Simulation summary

We ran PBEsol + a wind-force scattering model on the vacancy-mediated Mo self-diffusion jump in Al8Mo3 intermetallic [C2/m] (3.33 Å jump with fractional vector -0.19, 0, -0.32, from the 4i Mo site to an equivalent one, cell with β = 101°) (remark: the same calculation in r2SCAN missed its lab check; the scattering model may not suit this case; may be far off, as the crystal has few carriers; the calculated sign isn't robust; its sign is often wrong in transition metals) and found that its wind effective charge–resistivity product K for current along the hop direction (negative if the atom is pushed with the electrons) is 3511 micro-ohm cm.

We ran r²SCAN with HSE06 band edges on interstitial chromium (Cr_i) in monoclinic HfO2 [P21/c] (remark: a lower state may be missing; less sure for a partly filled d or f shell; the host's gap may be too narrow) and found that its E(2+/1+) - E_VBM is 3.62 eV, its E_CBM - E(2+/1+) is 2.06 eV, its E(1+/0) - E_VBM is 4.89 eV, its donor ionization energy (1+/0) is 0.79 eV, its acceptor ionization energy (0/1-) is 5.18 eV and its E_CBM - E(0/1-) is 0.51 eV.

We ran DFT (PBEsol) on Cu solute atom in the [001]-tilt Σ5 (310) symmetric grain boundary of bcc Mo (one solute atom per 0.78 nm²) (remark: only its sign in r2SCAN was checked against measurements) and found that its ΔW_sep per solute atom (Rice-Wang), solute at the most stable site of either fracture surface, negative for embrittlement is -1.09 eV.

We ran DD-r²SCAN on interstitial germanium (Ge_i) in c-Si (net spin 1 μB at charge +1 and 0 μB at charge 0, in a metastable form at charge +1) (remark: one charge is never the lowest (negative U); one vibration describes it poorly; such values missed their lab check) and found that its dimensionless Huang–Rhys coupling constant S for the defect relaxing in charge state +1 from its charge 0 geometry is 25, its ħΩ (charge +1, +1/0 configuration coordinate) is 11 meV, its dimensionless Huang–Rhys coupling constant S for the defect relaxing in charge state 0 from its charge +1 geometry is 23, its ħΩ (charge 0, +1/0 configuration coordinate) is 14 meV and its emission FWHM at 0 K for electron capture in charge state +1 is 0.12 eV.

When the 18 In atoms in amorphous In-Ga-Zn oxide (In:Ga:Zn = 1:2:1) (defect-free, quenched sample 2) is calculated with HSE06 on r²SCAN geometries (remark: such values missed their lab check, which had only other elements; a learned potential made the glass), the mean absolute ¹¹⁵In quadrupolar coupling constant C_Q over all sites is 229 MHz, the mean abs(C_Q) of ¹¹⁵In (10 sites, In–O CN = 5) is 239 MHz and the mean abs(C_Q) of ¹¹⁵In (6 sites, In–O CN = 6) is 196 MHz.

When the transition state in the aqueous cleavage of the Si-O bond of C6H18O3Si3 (SMILES C[Si]1(C)O[Si](C)(C)[O:2][Si:1](C)(C)O1, between its mapped atoms) by water (3 further explicit waters, in pure water, direct path with no adduct; at this point: Si-O forms, Si-O breaks and 4 H transfers) is calculated with ωB97M-V/SMD//B3LYP-D4, the Wiberg bond index (WBI) for the Si-O bond to the departing group is 0.40, the IAO-derived charge of the silicon center is 1.63 e, the IAO charge on the leaving O is -0.99 e and the WBI of the forming Si–O bond is 0.49.

When one Ne atom in amorphous carbon hydrogenated to 36 at.% H (model composition C96H54) (at one cell's bottleneck, in a ring of 21 C atoms, centred 1.44 Å from the nearest atom of the undisturbed glass, closest contact Ne to H 1.91 Å, at the transition state) is calculated with r²SCAN+rVV10 (remark: the glass is a bond-switching model), the Bader topological charge of Ne is -0.04 e, the max. atomic displ. (host atoms) is 0.59 angstrom and the glass deformation energy E_def is 0.29 eV.

We ran binary-encounter-Bethe (BEB) theory on Hartree-Fock orbitals with an ωB97M-V threshold on gaseous GeH(OH) (name: hydrido(hydroxo)germanium) (remark: not checked against measurements) and found that its total electron ionization cross section at 10 eV is 0.147 Å², its total electron ionization cross section at 12 eV is 0.585 Å², its total electron ionization cross section at 15 eV is 1.27 Å², its total electron ionization cross section at 20 eV is 2.53 Å², its total electron ionization cross section at 30 eV is 4.26 Å² and its total electron ionization cross section at 50 eV is 5.49 Å².